First-principles data

zirconium germanate (ZrGeO<sub>4</sub>) in P4/nbm, (001) plane strained biaxially by -1% by r²SCAN+D3(BJ) → calculated direct gap E<sub>g</sub>,dir 4.284 eV
C<sub>6</sub>H<sub>5</sub>NO<sub>3</sub> in P2<sub>1</sub>/m, at a pressure of 1 GPa by r²SCAN+D3(BJ) → calculated direct gap E<sub>g</sub>,dir 2.958 eV
InLu<sub>5</sub>N<sub>6</sub> in C2/m by HSEsol → calculated direct gap E<sub>g</sub>,dir 2.427 eV
titanium orthosilicate (TiSiO<sub>4</sub>) in F-43m by HSE → calculated direct gap E<sub>g</sub>,dir 6.200 eV